Computed values

r2SCAN+rVV10 run on tetragonal ordered Mg0.25Cd0.5Zn0.25Se(102) slab (I-4, No. 82) finished: surface formation energy = 0.53 J/m^2
r2SCAN+rVV10 run on tetragonal zinc cyanamide (I-42d, No. 122) finished: depth of the in-gap state of the self-trapped hole = 0.92 eV, stabilisation energy of the self-trapped hole relative to the delocalised hole = 0.06 eV
r2SCAN run on hexagonal SrPd3Zn2 (P6/mmm, No. 191) finished: rigidity modulus = 49 GPa, Young's modulus of elasticity = 126 GPa
r2SCAN run on hexagonal Mg2InN (P6_3/mmc, No. 194) finished: cell volume per atom = 16.9 Å^3/atom
r2SCAN+rVV10 run on tetragonal Zr3BiTe (P4/nmm, No. 129) finished: crystallographic density Dx = 7.94 g/cc, E_hull (compound itself excluded from the hull) = 142 meV/atom, cohesive energy Ec = 5.15 eV/atom, N(EF) = 0.67 per eV per atom
r2SCAN run on cubic Nb6AuIn (Pm-3, No. 200) finished: formation energy from the elements = -0.08 eV/atom
r2SCAN+rVV10 run on monoclinic AgCdInS3(001) slab (Cm, No. 8) finished: surface formation energy = 0.58 J/m^2
r2SCAN run on monoclinic Sc6CN2 (C2/m, No. 12), Mg interstitial (Mg_i) finished: Eb of one added Mg atom = -3.98 eV, insertion voltage for a single Mg atom = -1.99 V, partial atomic volume of a single added Mg atom = 24.9 Å3, change in total magnetization of the cell upon insertion of one Mg atom = 0.00 μ_B
r2SCAN+rVV10 run on TlAgSe (Pnma) finished: crystallographic density Dx = 8.96 g/cc, E_hull (compound itself excluded from the hull) = -16 meV/atom, cohesive energy Ec = 3.03 eV/atom [experiment: density 8.93 g/cm³ (TiNiSi type, X-ray diffraction)]
r2SCAN run on rhombohedral Hf8C4N (R-3m, No. 166), Cu interstitial (Cu_i) finished: change in total magnetization of the cell upon insertion of one Cu atom = 0.00 μ_B
r2SCAN+rVV10 run on monoclinic BaSrGdNbO6 (P2_1, No. 4) finished: cell volume per atom = 14.7 Å^3/atom
r2SCAN run on tetragonal Ti2VMo2 (I4/mmm, No. 139) (remark: the magnetic order is undecided) finished: maximum magnetic moment on an individual atom = 0.42 μ_B, Js = 0.00 T, spin polarization ratio at the Fermi energy (absolute value) = 0.00 %, energy advantage of parallel spin alignment over the best alternative arrangement = 0.0 meV per magnetic atom
r2SCAN run on tetragonal ScHf2Sb(100) slab (I-4, No. 82) finished: surface formation energy = 1.48 J/m^2
r2SCAN run on tetragonal K2SrP4O12 (I-4, No. 82) finished: formation energy from the elements = -2.60 eV/atom
PBEsol run on Nb12InSn3 (Pmmm), (212) surface finished: WF = 4.05 eV
r2SCAN+D4 run on trigonal Bi7ZrGe8Te20 (P3m1, No. 156) finished: cell volume per atom = 31.3 Å^3/atom